## BaMoSbO₆ (space group P312, #149), (112̄0)-oriented surface, 10.8 Å thick film
HSE results
E_vac − E_VBM: 7.03 eV

## Tl₃In₂I₅ (space group C2/m, #12), (100)-oriented surface, 14.0 Å thick film
HISS results
remark: doubtful: the cells may differ in a second way, such as a distortion that only some of them made, so their differences needn't come from the stated change
E_vac − E_VBM: 5.95 eV

## LaOAt (space group P4/nmm, #129), 2D sheet, layer count 2
LAK results
E_vac − E_VBM: 6.09 eV

## Ca₃N₂ (space group P3̄m1, #164), (112̄0)-oriented surface, 11.5 Å thick film
MVS results
E_vac − E_VBM: 2.86 eV

## ScIn₂N₃ (space group Immm, #71), (010)-oriented surface, 11.6 Å thick film
HSEsol results
E_vac − E_VBM: 4.59 eV

## HfTe5, sheet
DFT-LDA results
remark: doubtful
E_vac − E_VBM: 5.07 eV

## Th₂S₂SeH₂, 2D sheet
rev-vdW-DF2+U results
E_vac − E_VBM: 7.32 eV

## FeSbTe (space group P2₁/c, #14), (001)-oriented surface, 11.7 Å thick film
r²SCAN results
E_vac − E_VBM: 4.75 eV

## GaAlS₃ (space group Cmc2₁, #36), 2D sheet, layer count 2
TASK results
E_vac − E_VBM: 7.01 eV

## ordered In₀.₂₅Ga₀.₇₅P₀.₇₅Sb₀.₂₅ (space group P3m1, #156), (112̄0)-oriented surface, 10.1 Å thick film
DFT-LDA results
E_vac − E_VBM: 5.07 eV

## Zr3TiS8 (space group R-3m), sheet, 1 layer
MS-PBEl results
E_vac − E_VBM: 6.41 eV

## MoTe₂, Cr-for-Mo substitution in a sheet, 1-in-12 replacement
r²SCAN results
E_vac − E_VBM: 5.04 eV

## Tl₂HgBr₄ (space group C2/m, #12), (001)-oriented surface, 7.7 Å thick film
HSE results
E_vac − E_VBM: 6.38 eV

## K₄CdBi₂ (space group R3̄m, #166), (112̄0)-oriented surface, 9.1 Å thick film
HSE results
E_vac − E_VBM: 3.30 eV

## AgBS₂ (space group C2/c, #15), (001)-oriented surface, 4.6 Å thick film
HSE results
E_vac − E_VBM: 6.86 eV

## NdTeCl (space group P4/nmm, #129), (001)-oriented surface, 8.0 Å thick film
v2-sregTM results
E_vac − E_VBM: 5.98 eV

## LiCaCoH₆ (space group F4̄3m, #216), (110)-oriented surface, 4.7 Å thick film
DFT-LDA results
E_vac − E_VBM: 4.92 eV

## YBiO₃ (space group R3̄, #148), (0001)-oriented surface, 9.8 Å thick film
DFT-LDA results
E_vac − E_VBM: 6.51 eV

## ZrTi₂Sn₂Se₁₀, 2D sheet
r²SCAN+rVV10 results
E_vac − E_VBM: 5.93 eV

## Rb5AgAs2 (space group R-3m), (11-20) surface, 8.9 Å film
MS1 results
E_vac − E_VBM: 2.35 eV

## Ba₂GeO₂Te₂ (space group P2₁/m, #11), (110)-oriented surface, 9.3 Å thick film
GGA-PBEsol results
E_vac − E_VBM: 3.15 eV

## La3ScO6 (space group Amm2), (010) surface, 18.7 Å film
GGA-PBEsol results
E_vac − E_VBM: 4.79 eV

## PbHfO₃ (space group R3̄, #148), (112̄0)-oriented surface, 8.5 Å thick film
GGA-PBEsol results
E_vac − E_VBM: 6.00 eV

## MgC2 (space group P42/mnm), (110) surface, 11.1 Å film
HISS results
E_vac − E_VBM: 7.74 eV